MnZn3 (space group P4/mmm), +1.5% biaxial strain in the (100) plane by DFT (PBE) -> mean density of states in a window of roughly ±0.4 eV centred on EF 0.447 states/eV per atom, maximum site-projected spin moment 2.834 μ_B, total energy per atom referenced to zero strain 2.906 meV atom⁻¹, average in-plane normal stress (+ tensile, − compressive) 2.571 GPa [lab value: unstrained MnZn3 (α): ordered moment = 2.5 μB (for Mn, neutron diffraction)]